Calculated properties

SnCu$_2$Ca$_2$(0 1 0) surface [C2/c], slab thickness = 11.2 Å / HISS (remark: doubtful: it includes the strain energy of another functional's geometry) / specific surface energy 0.8 J/m^2
Pd$_2$ZrSi$_2$(0 1 0) surface [Cmc2$_1$], slab thickness = 11.2 Å / r2SCAN+D3(BJ)-ATM+SOC (remark: doubtful: it includes the strain energy of another functional's geometry) / specific surface energy 2.2 J/m^2
Na$_4$KI$_5$(1 0 0) surface [Immm], slab thickness = 9.2 Å / PET-OMat-S (machine-learned potential) / specific surface energy 0.2 J/m^2
PtCoW$_2$(1 0 0) surface [I4/mmm], slab thickness = 3.8 Å / MACE-MPA-0 (machine-learned potential) / specific surface energy 2.5 J/m^2
Cu$_2$Y$_3$(1 0 0) surface [Cmmm], slab thickness = 6.6 Å / DFT-PBEsol / specific surface energy 1.2 J/m^2
Cu$_7$Pd$_2$(11$\bar{2}$0) surface [P$\bar{3}$1m], slab thickness = 4.5 Å / DFT-PBEsol / specific surface energy 1.8 J/m^2
ZrHf$_4$C$_2$N$_3$(1 0 0) surface [C2/m], slab thickness = 9.3 Å / DFT (r2SCAN) / specific surface energy 2.9 J/m^2
Ga$_3$IrLa(1 0 0) surface [I4mm], slab thickness = 6.4 Å / DFT (r2SCAN) / specific surface energy 1.2 J/m^2
MgZn2Se3 [I-4m2], (100) surface, 6.1 Å film / r2SCAN+D3(BJ) / specific surface energy 0.6 J/m^2
MoW$_2$Ta(1 1 0) surface [P4mm], slab thickness = 6.7 Å / WC (remark: doubtful: it includes the strain energy of another functional's geometry) / specific surface energy 3.5 J/m^2
Pb5CdS6 [C2/m], (010) surface, 6.2 Å film / BEEF-vdW (remark: doubtful: it includes the strain energy of another functional's geometry) / specific surface energy 0.6 J/m^2
Ni$_3$Co(11$\bar{2}$0) surface [P$\bar{6}$m2], slab thickness = 7.4 Å / DFT-PBEsol / specific surface energy 2.8 J/m^2